Within HSE06-D3(BJ)//r²SCAN+rVV10 with a CCSD(T) cluster correction, the reaction O-SiH(NMe2)2* + NH3 → O-Si(NH2)(NMe2)2* + H2 (co-reactant's ligand exchange; following O-H* + SiH(NMe2)3 → O-SiH(NMe2)2* + HNMe2; the grafted Si is bonded to one O of the surface) on α-cristobalite SiO2(101) surface with 4.9 single silanol groups/nm² (1.63 nm² cell) (remark: not checked against measurements) is found to have an E_ads before reaction (negative = bound) of -0.64 eV, an energy of reaction ΔEr (reactants and products both separated) of -0.57 eV and an energy of reaction with all products still adsorbed, relative to the isolated reactants of -0.16 eV.

Within HSE06 on r²SCAN+rVV10 geometries, the polar Pca2₁ phase of Hf0.5Zr0.5O2 doped with N on 3.12% of anion sites and compensated by vacancies on 1.56% of O sites ((001) film at -2% biaxial strain, one quasi-random Hf16Zr16O61N2 cell, uniform polarization reversal through the tetragonal structure) is found to have a calculated Eg (at the transition state) of 4.87 eV.

Within RPBE, one Ti adatom at the triangular-microfaceted B step of the Pt(111) surface (remark: the adatom is metastable, as it's lower once it enters or rearranges the surface) is found to have an E(step foot) − E(terrace) of -0.676 eV.

Within ωB97M-V/SMD//B3LYP-D4, the first intermediate in the aqueous oxidation of the In-P bond of In(OH)2(H2O)-PH2 (a cluster model of InP) by H2O2 (4 further explicit waters, etchant at 1 mol/L, multistep oxidation; at this point: with the bond whole and no new group other than water on the metal after the oxidant has split) is found to have an In-P Wiberg bond order (bond to the leaving group) of 0.68, an IAO partial charge of the central In of 1.37 e and a net atomic charge of the leaving P from IAO population analysis of 0.85 e.